Calculated properties

B2GP-PLYP-D3(BJ)//ωB97X-D3(BJ) run on gas-phase dissociative electron attachment e⁻ + Fe(allyl) → Fe⁻ + allyl (remark: not checked against measurements; a ground state's spin is unsure) finished: thermochemical threshold at 0 K = 1.05 eV
r²SCAN run on ZnSe (F-43m), beryllium on a zinc site at a coherent twin boundary (CTB) on (111), ortho-twin, in the 0 charge state (remark: not checked against measurements) finished: segregation energy at the site closest to the fault plane (negative = bound) = 0.017 eV, segregation energy at the lowest-energy site near the fault (negative = bound) = -0.001 eV, change in fault energy per 1% of sites, estimated for a dilute random solid solution = 0.1 mJ/m²
scalar-relativistic MP2 run on an isolated pair of neutral Ar and V atoms, lowest electronic state found, head-on collision, by centre-of-mass energy (remark: not checked against measurements) finished: r_min at 1000 eV = 0.4759 Å, r_min at 3000 eV = 0.3141 Å
DD-PBE0 on HSE06 geometries run on Si2N2O (Cmc2_1), antisite nitrogen on the oxygen sublattice neighboring an oxygen-site vacancy, charge +2, spin 1/2, about Cs symmetry, nucleus: O with 2 Si at 1.61 to 1.63 Å, 5.18 Å from the atom with the most spin, mean of 2 alike finished: ¹⁷O hyperfine coupling (A_xx + A_yy + A_zz)/3 = -2.11 MHz, ¹⁷O anisotropic hfi parameter (A∥ − a)/2 = -0.36 MHz, e²qQ/h for ¹⁷O = -5.29 MHz, site spin magnetisation (Voronoi-cell integration) = 0.002 electrons